First-principles data

Task: estimate the r²SCAN on HSE06 geometries result for Mg on Zr's site next to N on O's site in monoclinic ZrO2 (P21/c) (charge 0, spin 1/2, on the O site with 3 Zr at a mean 2.09 Å, about C1 symmetry, nucleus: Zr with 7 O at 2.06 to 2.28 Å, 3.02 Å from the atom with the most spin) (remark: the isotropic part is numerically unsure by about 3 MHz; the isotropic part lacks core polarization; in a test radical the isotropic part was over 25% off the all-electron value).
Answer: isotropic ⁹¹Zr HFCC -13.9 MHz

Q: What does PBEsol on HSE06 geometries give for Y on Hf's site next to Zr on Hf's site in monoclinic HfO2 (P21/c) (charge 0, spin 1/2, about C1 symmetry, nucleus: Zr with 7 O at 1.99 to 2.26 Å, part of the defect, 3.72 Å from the atom with the most spin) (remark: the isotropic part is numerically unsure by about 3 MHz; the isotropic part lacks core polarization)?
A: The isotropic ⁹¹Zr HFCC is 0.95 MHz.

Q: What does HSE06 hybrid DFT give for a titanium–lanthanum defect pair (TiHf–LaHf) in ordered Hf0.5Zr0.5O2 (Pc, no. 7) (polar orthorhombic phase, Hf and Zr in alternate (001) planes, charge 0, spin 1/2, about C1 symmetry, nucleus: Zr with 7 O at 2.03 to 2.24 Å, 3.21 Å from the atom with the most spin) (remark: hardly checked against measurements for such a metal; a lower, rearranged state exists; the isotropic part is numerically unsure by about 3 MHz; the isotropic part lacks core polarization)?
A: The isotropic ⁹¹Zr HFCC is 3.47 MHz.

Task: estimate the DD-PBE0 on HSE06 geometries result for a substitutional aluminum impurity at the silicon site (AlSi) in zircon-type ZrSiO4 (charge 0, spin 1/2, about Cs symmetry, nucleus: Zr with 8 O at 2.10 to 2.36 Å, 2.36 Å from the atom with the most spin) (remark: a lower, rearranged state exists; the isotropic part is numerically unsure by about 3 MHz; the isotropic part lacks core polarization).
Answer: isotropic ⁹¹Zr HFCC 6.14 MHz